We ran r2SCANh on AsO₂ (arsenic dioxide) (#15) and found that its formation energy is -1.14 eV per atom. As measured, As2O4 (phase not stated) has a formation enthalpy of -734.8 kJ/mol (298 K). When LuMnF6 (C2/c) is calculated with r2SCAN+U, the density is 3.50 g/cm^3 and the energy relative to competing phases is 87 meV per atom. When Rb₂CuMoF₆ (#225) is calculated with PBE, the largest atom-resolved magnetic moment is 1.71 Bohr magnetons, the magnetisation μ_0M is 0.00 T and the energetic preference for ferromagnetism over the lowest-lying alternative ordering is -1 meV per magnetic atom. When SrTiGeO₅ (#15) is calculated with r2SCAN, the formation energy is -2.86 eV per atom. We ran r2SCAN on LaLuAl4 (F-43m) and found that its bulk modulus B_0 is 77 GPa. When KBi₂FeO₆ (#146) is calculated with HSE06, the volume per atom is 13.5 Å³ per atom. We ran r2SCAN on NaBSe₂ (#12) and found that its density is 3.00 g/cm^3 and its energy of cohesion is 3.71 eV per atom. We ran r2SCAN+rVV10 on InCrSe₃ (#164) (remark: the magnetic order is undecided) and found that its largest atom-resolved magnetic moment is 3.02 Bohr magnetons, its magnetisation μ_0M is 0.29 T and its energetic preference for ferromagnetism over the lowest-lying alternative ordering is -0.1 meV per magnetic atom.